Computed values

Q: What does PBE give for Ti in Fm-3m, No. 225?
A: The density is 4.584 g/cm³, the mean distance to the nearest neighbour is 2.905 Å, the lattice constant a is 4.109 Å and the mean distance from the Ti site to its 12 nearest neighbours is 2.905 Å.
Measurements on Ti (P63/mmc) find a density of 4.49 g/cm³ (given as specific gravity). Measurements on Ti (fcc, Fm-3m) find a = 4.116 Å (film, nanostructure, nanocrystalline, ECR plasma sputtered on NaCl, X-ray and electron diffraction).

Q: What does LAK give for LaPtSi in I41md?
A: The calculated band gap is 0.00 eV.
Experiment gives it a band gap of 0 eV (tI12, a metal, no gap).

Q: What does PET-MAD-S 1.6 (machine-learned potential) give for In4GaAlSb6 in P3m1, No. 156?
A: The formation energy is -0.21 eV/atom.

Q: What does MACE-MPA-0 (machine-learned potential) give for RhCo in Pm-3m, No. 221 (remark: without LO-TO splitting)?
A: The highest zone-center phonon frequency is 178 cm-1.

Q: What does PBE give for LaScF6 in P2/m, No. 10?
A: The mean distance from the Sc site to its 8 nearest neighbours is 2.249 Å.

Task: estimate the PET-OMAD-S (machine-learned potential) result for Ge3Si3N8 in Cc, No. 9 (+2.4% equibiaxial strain in (001)).
Answer: energy relative to the unstrained cell 16.12 meV/atom and mean in-plane stress, positive in tension 9.270 GPa

Task: estimate the PBE result for AsAlO3 in R3m, No. 160 (under an applied pressure of 3 GPa).
Answer: mean electron effective mass 0.71 m_e

Q: What does SevenNet-l3i5+D3(BJ) (machine-learned potential) give for MgCd3Zn2Te6 in P3m1 (-2% biaxial strain in the (0001) plane)?
A: The volume is 31.5 Å³/atom.